First-principles data

monoclinic ZrO2 (P21/c), +0.75% biaxial strain in the (001) plane by LDA -> electron effective mass m* 1.39 mₑ
monoclinic TiSiN2O (#8) by PBE -> electron effective mass m* 1.73 mₑ
cubic double perovskite ScPb2TaO6 by PBEsol -> electron effective mass m* 0.27 mₑ
tetragonal HfZrO4 (#115), +3% axial strain along [110] at fixed cross-section by PBEsol -> electron effective mass m* 0.81 mₑ
trigonal Mo4S7Se (#156), external pressure of 3 GPa by PBE+D3(BJ) -> electron effective mass m* 0.57 mₑ
WMo3Te8 (Imm2), at 6 GPa by rev-vdW-DF2 (remark: doubtful) -> electron effective mass m* 0.39 mₑ
triclinic AgHZnP2O7 (#2) by PBE+D3 -> electron effective mass m* 0.48 mₑ
2H delafossite CuGaO2 by PBE -> electron effective mass m* 0.45 mₑ
tetragonal Ba3Sn2 (#96), uniaxial [001] strain of -1.5% by r2SCAN (remark: doubtful: the k-points may have missed a band edge, or a crossing of bands) -> electron effective mass m* 1.23 mₑ
CuAlCl4 (Cmmm) by PBE+D4+U -> electron effective mass m* 0.40 mₑ
monoclinic Y2ScInN4 (#10) by AM05 -> electron effective mass m* 0.26 mₑ
W3MoO12 (I4mm), +0.8% uniaxial strain along [001] by r2SCAN -> electron effective mass m* 0.27 mₑ
SnSi5C6 (P3m1) by PBE -> electron effective mass m* 0.45 mₑ
monoclinic FeAsS (#14), (100) in-plane biaxial strain of -3% by PBE (remark: doubtful) -> electron effective mass m* 2.16 mₑ
InGa2Al2As5 (I-4m2), +2% biaxial strain in the (001) plane by PBE+D3(BJ) -> electron effective mass m* 0.04 mₑ
monoclinic Sc3InN4 (#12) by PBEsol -> electron effective mass m* 0.36 mₑ